Calculated properties

Crystal	Space group	System	Method	Remark	Result
SrLuCuS3	Cmcm	V_Cu	DD-RSH-CAM	further charges may be stable	(+/−) level relative to the valence band maximum 0.49 eV; (+/−) level's depth below the conduction band minimum 2.30 eV
monoclinic HfO2	-	Mg_Hf–Mg_Hf center	HSE06	Mg_Hf–Mg_Hf(-4) may not be converged	(2−/4−) level relative to the valence band maximum 2.01 eV; (2−/4−) level's depth below the conduction band minimum 3.68 eV